Computed values

At the LDA level, TaSe2H (R3m) shows an elastic constant C13 of 12.05 GPa, an elastic constant C33 of 45.02 GPa, an elastic constant C44 of 15.18 GPa and a Poisson's ratio (Hill average) of 0.226. At the HISS level, RbMg4SbBi2 (P4/mmm) (on the lattice of CsMg4SbBi2) shows a calculated band gap of 1.54 eV. According to mBEEF, ZrCuGa5 (P4/mmm) has an energy of formation of -0.32 eV per atom. At the DD-RSH-CAM level, Pb3CdS4 (C2/m) shows a calculated band gap of 1.39 eV. According to PBEsol, YSc4InN6 (Pm) has a mean electron mass of 0.25 electron masses. At the vdW-DF-C09 level, PtNiGeSi (Pmn21) (remark: doubtful: it includes the strain energy of another functional's geometry) shows an energy of formation of -0.47 eV per atom. According to PBEsol, zincblende CdSe has a highest zone-centre vibration of the computed cell of 182.7 cm⁻¹, a Poisson's ratio (Hill average) of 0.366, a longitudinal speed of sound in a polycrystal of 3.598 km/s, a transverse speed of sound in a polycrystal of 1.653 km/s and an elastic Debye temperature of 182.1 K. Experimentally, CdSe (P63mc) has a Poisson's ratio of 0.37, a longitudinal speed of sound of 3.63 km/s, a transverse speed of sound of 1.59 km/s and a Debye temperature of 180 K. According to PBEsol, In2GaAsPSb (Cm) (sheared by +1.12% between the [100] and [010] axes) (remark: without LO-TO splitting) has a top optical phonon of 336 cm⁻¹.